Computed values

We ran r2SCAN on Pb2Ag5O6 (space group No. 162) and found that its share of O p in the states at the Fermi level is 45 %.